Computed values

DFT-r2SCAN gives the F-43m phase of GaSb with Te-for-Sb substitution at 6.25% of the Sb positions (doping level 1.1×10²¹ cm⁻³) (neutral dopants in a periodic supercell, lattice constants fixed at the undoped r2SCAN+rVV10 values, without SOC) (remark: not checked against measurements) a calculated band gap of the undoped host of 0.505 eV.

TASK on r2SCAN geometries predicts that Si$_3$Ge in the P-4m2 structure with 0.521% substitution of Si by B (1.9×10²⁰ cm⁻³) (ordered-alloy host, neutral dopant superlattice, 4 Si nearest neighbors, lattice fixed at the undoped r2SCAN value, -42m site, without SOC) (remark: not checked against measurements) has a calculated band gap of the undoped host of 0.757 eV.

TASK on r2SCAN+rVV10 geometries predicts that γ-InSe:Si (R3m) with 2% of In replaced by Si (3.4 × 10^20 cm^-3) (layered bulk, q = 0 dopants in a periodic supercell, site adjacent to 3 Se and 1 In on the −z side of its layer, cell fixed at the host r2SCAN+rVV10 lattice, dopant site 3m, spin-orbit coupling not included) (remark: not checked against measurements) has a calculated band gap of the undoped host of 1.487 eV.

LAK on r2SCAN geometries predicts that the F-43m phase of AlSb with Te-for-Sb substitution at 6.25% of the Sb positions (doping level 1.1×10²¹ cm⁻³) (neutral dopants in a periodic supercell, lattice constants fixed at the undoped r2SCAN+rVV10 values, without SOC) (remark: not checked against measurements) has a calculated band gap of the undoped host of 1.645 eV.

HSE06 on r2SCAN geometries gives zinc-blende SiC (3C, F-43m) with 6.25% S substitution on the Si sublattice (3.0×10²¹ dopants/cm³) (regular array of uncharged dopant atoms, r2SCAN-optimized cell of the undoped host, site point group 3m, spin-orbit effects omitted) (remark: not checked against measurements) a calculated band gap of the undoped host of 2.223 eV.

r2SCAN on r2SCAN+rVV10 geometries gives HfS2 (P-3m1) with Br on 2.08% of the S sites (6.2×10²⁰ cm⁻³) (bulk layered crystal, periodic array of neutral dopants, at the undoped r2SCAN+rVV10 lattice, no spin-orbit coupling) (remark: not checked against measurements) a calculated band gap of the undoped host of 1.388 eV.

HSE06 on r2SCAN geometries predicts that zinc-blende SiC (3C, F-43m) with 6.25% Cd substitution on the Si sublattice (3.0×10²¹ dopants/cm³) (periodically doped with neutral impurities, r2SCAN cell parameters from before doping, excluding SOC) (remark: not checked against measurements) has a calculated band gap of the undoped host of 2.223 eV.